DFT results

LDA predicts that TiW2Sn (Ama2) has a mean density of states in a window of roughly ±0.2 eV centred on E_F of 0.461 states/eV per atom. GGA-PBEsol gives SrMg2InGe (I4mm) a mean density of states in a window of roughly ±0.2 eV centred on E_F of 0.277 states/eV per atom, a G_VRH of 31.42 GPa, a VRH Young's modulus of 76.08 GPa, an elastic stiffness coefficient c11 of 75.13 GPa, an elastic stiffness coefficient c12 of 27.21 GPa and an elastic stiffness coefficient c13 of 25.20 GPa.